| Formula | System | Functional | Result |
|---|---|---|---|
| fourth intermediate in the aqueous oxidation of the Ge-Si bond of Ge(OH)2F-SiH3 (a cluster model of SiGe) by HO2⁻ | 3 further explicit waters, etchant at 1 mol/L, multistep oxidation; at this point: with the bond broken and nothing in its place | B3LYP-D4/C-PCM | length of the Ge–Si bond to the leaving group 5.270 angstrom |
| fourth transition state in the aqueous oxidation of the Ge-Si bond of Ge(SiH3)(OH)2-SiH3 (a cluster model of SiGe) by HO2⁻ | 2 further explicit waters, etchant at 1 mol/L, multistep oxidation; at this point: Ge-O forms and O-O breaks | B3LYP-D4/C-PCM | length of the Ge–Si bond to the leaving group 2.826 angstrom; imaginary-mode frequency νi (magnitude) 246 1/cm; Ge-O distance (forming bond) 2.593 angstrom; bond angle between the attacking and departing groups 37 degrees |
| the first transition state in the aqueous cleavage of the Ge-Si bond of Ge(GeH3)2(OH)-SiH3 (a cluster model of SiGe) by HF2⁻ | 3 further explicit waters, etchant at 1 mol/L, direct path with no adduct; at this point: Ge-F forms and Ge-Si breaks | B3LYP-D4/C-PCM | length of the Ge–Si bond to the leaving group 3.284 angstrom; imaginary-mode frequency νi (magnitude) 83 1/cm; Ge-F distance (forming bond) 1.878 angstrom; bond angle between the attacking and departing groups 170 degrees |
| 1st intermediate of Ge-Si cleavage by aq. OH⁻ (Ge(SiH3)2F-SiH3, cluster model for SiGe) | 3 further explicit waters, etchant at 1 mol/L, associative path; at this point: adduct | B3LYP-D4/C-PCM | length of the Ge–Si bond to the leaving group 2.383 angstrom; new Ge–O bond length 1.957 angstrom; ∠(new bond, bond to LG) 102 degrees |
| first saddle point along the reaction coordinate for Ge–Si cleavage by HF2⁻ in water (SiGe modeled as a GeH2(OH)-SiH3 cluster) | 3 further explicit waters, etchant at 1 mol/L, direct path with no adduct; at this point: Ge-F forms and Ge-Si breaks | B3LYP-D4/C-PCM | length of the Ge–Si bond to the leaving group 3.340 angstrom; imaginary-mode frequency νi (magnitude) 59 1/cm; Ge-F distance (forming bond) 1.831 angstrom; bond angle between the attacking and departing groups 163 degrees |
| first activated complex formed as HF splits the germanium–silicon bond of GeF3-SiH3 (a cluster mimicking SiGe) in aqueous solution | 3 further explicit waters, etchant at 1 mol/L, associative path; at this point: Ge-F forms and H transfer | B3LYP-D4/C-PCM | length of the Ge–Si bond to the leaving group 2.384 angstrom; imaginary-mode frequency νi (magnitude) 156 1/cm; Ge-F distance (forming bond) 2.377 angstrom; bond angle between the attacking and departing groups 77 degrees |
| the first transition state in the aqueous cleavage of the Ge-Si bond of Ge(SiH3)3-SiH3 (a cluster model of SiGe) by OH⁻ | 3 further explicit waters, etchant at 1 mol/L, direct path with no adduct; at this point: Ge-O forms and Ge-Si breaks | B3LYP-D4/C-PCM | length of the Ge–Si bond to the leaving group 2.562 angstrom; imaginary-mode frequency νi (magnitude) 73 1/cm; Ge-O distance (forming bond) 2.299 angstrom; bond angle between the attacking and departing groups 177 degrees |
| third transition state in the aqueous oxidation of the Ge-Si bond of Ge(SiH3)(OH)2-SiH3 (a cluster model of SiGe) by HO2⁻ | 1 further explicit water, etchant at 1 mol/L, multistep oxidation; at this point: Ge-O forms and O-O breaks | B3LYP-D4/C-PCM | length of the Ge–Si bond to the leaving group 4.781 angstrom; imaginary-mode frequency νi (magnitude) 289 1/cm; Ge-O distance (forming bond) 2.745 angstrom; bond angle between the attacking and departing groups 24 degrees |